First-principles data

We ran HSE06@PBE on monoclinic SiGe [Cm] and found that its calculated direct band gap is 1.447 eV.
When Cu2GaAlO4 [P-3m1] (-1% uniaxial strain along [11-20]) is calculated with PBE0, the calculated direct band gap is 4.601 eV.